Calculated properties

In experiments on PtU (CrB type, Cmcm), the saturation moment per atom is 0.1 μB (approximate, magnetization). Within PBEsol+SOC, PtU [R-3m] is found to have a magnetic moment per atom of 0.02 μ_B/atom.
The (001) surface of Zn6NbTi5 [Immm] (17.8 Å thin film) was studied in DFT (r2SCAN), where its magnetic moment per atom equals 0.33 μ_B/atom.